Calculated properties

fcc Pd, substitutional Al impurity (Al_{Pd}), substitution level 1/27 / r2SCAN / electronic density of states near the Fermi level (within about 0.4 eV) 1.462 states/eV per atom
Hf2PdAl3 (space group R-3m), Au substituting for Pd, 1 in 4 / PBE / electronic density of states near the Fermi level (within about 0.4 eV) 0.761 states/eV per atom
NbTiGe4 (space group F222) / MS2 / electronic density of states near the Fermi level (within about 0.4 eV) 0.345 states/eV per atom
Ni2Pt2Co3 (space group I4/mmm), Ag on the Pt site (Ag_{Pt}), x_Ag = 25% / r2SCAN / electronic density of states near the Fermi level (within about 0.4 eV) 0.978 states/eV per atom / spin polarization near the Fermi level -68.76 % / net spin magnetic moment per cell 15.52 Bohr magnetons / largest atomic spin magnetic moment 2.071 Bohr magnetons